At the r²SCAN level, beta-Ti₂Se shows a states at the Fermi level per eV per atom of its element (Ti 3d) of 0.97 and a states at the Fermi level per eV per atom of its element (Se 4p) of 0.044.

According to r²SCAN, Sr2Ag3Au (space group Cm) has a states at the Fermi level per eV per atom of its element (Sr 4d) of 0.40, a states at the Fermi level per eV per atom of its element (Ag 4d) of 0.024 and a states at the Fermi level per eV per atom of its element (Au 5d) of 0.039.

At the r²SCAN level, orthorhombic Sr₂LaSi₄ (space group Immm, orthorhombic) shows a states at the Fermi level per eV per atom of its element (Sr 4d) of 0.53, a states at the Fermi level per eV per atom of its element (La 5d) of 0.56, a states at the Fermi level per eV per atom of its element (La 4f) of 0.17 and a states at the Fermi level per eV per atom of its element (Si 3p) of 0.25.

According to r²SCAN, rhombohedral Ti₃Bi₂ (space group R3̄m, rhombohedral) has a states at the Fermi level per eV per atom of its element (Ti 3d) of 0.71, a states at the Fermi level per eV per atom of its element (Bi 6s) of 0.009 and a states at the Fermi level per eV per atom of its element (Bi 6p) of 0.17.